Calculated properties

reaction 1/2 IrAl(s) + Al(CH3)3(g) → 1/2 IrAl3(s) + 3/4 C(s) + 9/4 CH4(g); optB88-vdW//rev-vdW-DF2 (remark: this method missed its lab check, putting depositions too far uphill); electronic reaction energy -1.52 eV; reaction free energy with each gas at 1 bar (200 °C) -1.87 eV; reaction free energy with each gas at 1 bar (300 °C) -1.94 eV; reaction free energy with each gas at 1 bar (400 °C) -2.01 eV
reaction 1/2 [RuCl4]2(g) → Ru(s) + 2 Cl2(g); RPBE//rev-vdW-DF2 (remark: this method missed its lab check, putting depositions too far uphill); electronic reaction energy 2.02 eV; reaction free energy with each gas at 1 bar (200 °C) 1.08 eV; reaction free energy with each gas at 1 bar (300 °C) 0.90 eV; reaction free energy with each gas at 1 bar (400 °C) 0.72 eV
reaction Rh(C2H4)2Cp(g) + 23/2 H2(g) → Rh(s) + 9 CH4(g); rev-vdW-DF2 (remark: this method missed its lab check, putting depositions too far uphill); electronic reaction energy -10.40 eV; reaction free energy with each gas at 1 bar (200 °C) -7.09 eV; reaction free energy with each gas at 1 bar (300 °C) -6.76 eV; reaction free energy with each gas at 1 bar (400 °C) -6.38 eV
the reaction MoO2F2(g) + 3 CH3CH(CH3)OH(g) → Mo(s) + 3 CH3C(CH3)O(g) + 2 H2O(g) + 2 HF(g); r2SCAN+rVV10//rev-vdW-DF2 (remark: this method missed its lab check, putting depositions too far uphill); electronic reaction energy 2.80 eV; reaction free energy with each gas at 1 bar (200 °C) 0.31 eV; reaction free energy with each gas at 1 bar (300 °C) -0.16 eV; reaction free energy with each gas at 1 bar (400 °C) -0.63 eV
reaction MoOCl4(g) + 7/2 SiH2I2(g) → MoSi2(s) + 5/6 SiCl4(g) + 2/3 SiClI3(g) + H2O(g) + 5 HI(g); RPBE//rev-vdW-DF2 (remark: this method missed its lab check, putting depositions too far uphill); electronic reaction energy -0.32 eV; reaction free energy with each gas at 1 bar (200 °C) -1.88 eV; reaction free energy with each gas at 1 bar (300 °C) -2.19 eV; reaction free energy with each gas at 1 bar (400 °C) -2.51 eV
reaction 7 Al(CH3CH(CH2)CH3)3(g) + Ti(N(CH3)2)4(g) → Al3Ti(s) + 4 Al(CH3CH(CH2)CH3)2(N(CH3)2)(g) + 13/2 CH3CH(CH3)CH3(g) + 13/2 CH3C(CH2)CH3(g); rev-vdW-DF2 (remark: this method missed its lab check, putting depositions too far uphill); electronic reaction energy -1.42 eV; reaction free energy with each gas at 1 bar (200 °C) -7.93 eV; reaction free energy with each gas at 1 bar (300 °C) -9.23 eV; reaction free energy with each gas at 1 bar (400 °C) -10.50 eV
reaction 1/2 [NiCl2]2(g) + 5/2 SiH3N(CH3)2(g) → NiSi2(s) + 1/2 SiCl4(g) + 5/2 HN(CH3)2(g) + 5/2 H2(g); RPBE//rev-vdW-DF2 (remark: this method missed its lab check, putting depositions too far uphill); electronic reaction energy -2.81 eV; reaction free energy with each gas at 1 bar (200 °C) -3.77 eV; reaction free energy with each gas at 1 bar (300 °C) -3.99 eV; reaction free energy with each gas at 1 bar (400 °C) -4.20 eV
reaction 19 CoSi2(s) + Co(acac)3(g) → 20 CoSi(s) + 3 SiO2(s) + 15 SiC(s) + 21/2 H2(g), acac: acetylacetonate; optB88-vdW//rev-vdW-DF2 (remark: this method missed its lab check, putting depositions too far uphill); electronic reaction energy -19.28 eV; reaction free energy with each gas at 1 bar (200 °C) -25.20 eV; reaction free energy with each gas at 1 bar (300 °C) -25.98 eV; reaction free energy with each gas at 1 bar (400 °C) -26.73 eV
reaction 3/2 NiAl(s) + Ni(EtCp)2(g) → 1/2 Ni5Al3(s) + 19/2 C(s) + 9/2 CH4(g); optB88-vdW//rev-vdW-DF2 (remark: this method missed its lab check, putting depositions too far uphill); electronic reaction energy -6.22 eV; reaction free energy with each gas at 1 bar (200 °C) -8.25 eV; reaction free energy with each gas at 1 bar (300 °C) -8.62 eV; reaction free energy with each gas at 1 bar (400 °C) -8.97 eV
reaction Co(acac)3(g) + AlH(CH3)2(g) → CoAl(s) + 11/5 CH2CCHCCH(g) + 6 CO(g) + 48/5 H2(g), acac: acetylacetonate; RPBE//rev-vdW-DF2 (remark: this method missed its lab check, putting depositions too far uphill); electronic reaction energy 15.46 eV; reaction free energy with each gas at 1 bar (200 °C) 2.21 eV; reaction free energy with each gas at 1 bar (300 °C) -0.05 eV; reaction free energy with each gas at 1 bar (400 °C) -2.31 eV
reaction Pt(acac)2(g) + 1/3 Si3H8(g) → PtSi(s) + 2 CH3C(O)CHCCH2(g) + 1/3 H2(g) + 2 H2O(g), acac: acetylacetonate; r2SCAN+rVV10//rev-vdW-DF2 (remark: this method missed its lab check, putting depositions too far uphill); electronic reaction energy 0.88 eV; reaction free energy with each gas at 1 bar (200 °C) -1.72 eV; reaction free energy with each gas at 1 bar (300 °C) -2.23 eV; reaction free energy with each gas at 1 bar (400 °C) -2.73 eV
reaction IrH(CO)4(g) + 9/2 H2O2(g) → Ir(s) + 4 CO2(g) + 5 H2O(g); rev-vdW-DF2 (remark: this method missed its lab check, putting depositions too far uphill); electronic reaction energy -15.96 eV; reaction free energy with each gas at 1 bar (200 °C) -17.79 eV; reaction free energy with each gas at 1 bar (300 °C) -18.18 eV; reaction free energy with each gas at 1 bar (400 °C) -18.55 eV
the reaction Ni(iPr-dad)2(g) + 3 Al(CH3)3(g) → NiAl3(s) + 6 CH3CCH(g) + 3/2 C2H2(g) + 4 HCN(g) + 14 H2(g), iPr-dad: 1,4-diisopropyl-1,4-diazabutadiene; RPBE//rev-vdW-DF2 (remark: this method missed its lab check, putting depositions too far uphill); electronic reaction energy 22.01 eV; reaction free energy with each gas at 1 bar (200 °C) 4.66 eV; reaction free energy with each gas at 1 bar (300 °C) 1.75 eV; reaction free energy with each gas at 1 bar (400 °C) -1.18 eV
reaction Co(CH2CHCH2)(CO)3(g) + 6 SiH2Cl2(g) → CoSi2(s) + 4 SiHCl3(g) + CH3CHCH2(g) + 3 CO(g) + 7/2 H2(g); RPBE//rev-vdW-DF2 (remark: this method missed its lab check, putting depositions too far uphill); electronic reaction energy 0.30 eV; reaction free energy with each gas at 1 bar (200 °C) -2.41 eV; reaction free energy with each gas at 1 bar (300 °C) -2.92 eV; reaction free energy with each gas at 1 bar (400 °C) -3.44 eV
the reaction Ni(CH2CHCH2)Cp(g) + SiH3CH3(g) → NiSi(s) + CpH(g) + CH3CHCH2(g) + 1/2 H2(g) + CH3(g); r2SCAN+rVV10//rev-vdW-DF2 (remark: this method missed its lab check, putting depositions too far uphill); electronic reaction energy -0.04 eV; reaction free energy with each gas at 1 bar (200 °C) -1.07 eV; reaction free energy with each gas at 1 bar (300 °C) -1.29 eV; reaction free energy with each gas at 1 bar (400 °C) -1.50 eV
reaction 2/3 Ru3(CO)12(g) + Si3H8(g) → Ru2Si3(s) + 8 CO(g) + 4 H2(g); RPBE//rev-vdW-DF2 (remark: this method missed its lab check, putting depositions too far uphill); electronic reaction energy 2.31 eV; reaction free energy with each gas at 1 bar (200 °C) -4.72 eV; reaction free energy with each gas at 1 bar (300 °C) -6.04 eV; reaction free energy with each gas at 1 bar (400 °C) -7.35 eV